Computed values

An In atom (bonded to 5 O; 2.54 Å from the defect) at interstitial H (charge -1; as a hydroxyl; nearest metals Ga at 2.4 Å, Zn at 2.5 Å, In at 2.5 Å, Zn at 3.0 Å and In at 3.0 Å) in low-density non-crystalline InGaZnO$_{4}$ (mass density 4.75 g/cm³) was studied in HSE06 on r2SCAN geometries (remark: such values missed their lab check, which had only other elements; a learned potential made the glass; it may ionize in a larger cell; metals trap two of the electrons, and in HSE06 such forms are almost never as stable as charge +1), where its ¹¹⁵In quadrupolar coupling constant C_Q equals 130 MHz.